{"compound": "orthorhombic Ni2 P1 Sb1", "space_group": "P212121, No. 19", "method": "r²SCAN+rVV10", "volume [Å³/atom]": 14.9}
{"compound": "tetragonal Cu1 F6 K1 Mn1", "space_group": "P42/mmc, No. 131", "method": "r²SCAN+U", "formation energy [eV/atom]": -2.56}
{"compound": "Cu2IrO5", "space_group": "Cmmm", "method": "r²SCAN", "remark": "the magnetic order is undecided", "magnetic moment [μB/atom]": 0.00}
{"compound": "tetragonal Be1 Cu1 O2", "space_group": "P41212, No. 92", "method": "r²SCAN+U", "density [g/cm³]": 4.88, "energy above competing phases [meV/atom]": 168}
{"compound": "triclinic Ca3 Ge1 Li5 N5", "space_group": "P1, No. 1", "method": "r²SCAN", "volume [Å³/atom]": 12.8}
{"compound": "orthorhombic Fe1 Mn1 Na1 O5", "space_group": "Cmc21, No. 36", "method": "r²SCAN", "bulk modulus [GPa]": 83}
{"compound": "hexagonal Au1 Cr1 S2", "space_group": "P63/mmc, No. 194", "method": "a study of an altermagnet's splitting in HSE06 (with r²SCAN's k-mesh correction)", "remark": "from a coarse k-mesh", "mean altermagnetic splitting in HSE06 [eV]": 0.026}
{"compound": "GeS3", "space_group": "I212121", "expt.": "GeS3 (amorphous): density 2.5 g/cm³", "method": "r²SCAN+rVV10", "density [g/cm³]": 2.93, "energy above competing phases [meV/atom]": 65, "cohesive energy [eV/atom]": 3.56}
{"compound": "hexagonal La3 O4", "space_group": "P63/mmc, No. 194", "method": "r²SCAN", "density [g/cm³]": 6.15, "energy above competing phases [meV/atom]": 30, "cohesive energy [eV/atom]": 6.79}
{"compound": "trigonal Fe2 Ir4 Li1 Mg2 V3", "space_group": "P-3m1, No. 164", "method": "r²SCAN", "bulk modulus [GPa]": 177}
{"compound": "cubic Cr1 K1 Te2", "space_group": "Fd-3m, No. 227", "method": "r²SCAN+rVV10", "largest atomic moment [μB]": 3.37, "magnetisation [T]": 0.31, "lead of parallel spins over the best other order [meV per magnetic atom]": 36}
{"compound": "Ni2Sb2Te5", "space_group": "P-6m2", "method": "r²SCAN+rVV10", "magnetic moment [μB/atom]": 0.00}
{"compound": "Li4O", "space_group": "Pmmn", "method": "r²SCAN", "density [g/cm³]": 1.07, "cohesive energy [eV/atom]": 3.01, "states at Fermi level [per eV per atom]": 0.19}
{"compound": "perovskite MnVO3", "space_group": "Pnma, No. 62", "method": "r²SCAN", "remark": "the magnetic order is undecided", "magnetic moment [μB/atom]": 1.20}
{"compound": "KZn2Po2", "space_group": "P2/c", "method": "r²SCAN", "volume [Å³/atom]": 32.3}
{"compound": "monoclinic B1 C1 N1", "space_group": "P2/m, No. 10", "method": "r²SCAN, Reuss's bound at 300 K", "Reuss bulk modulus at 300 K by r2SCAN [GPa]": 392.2}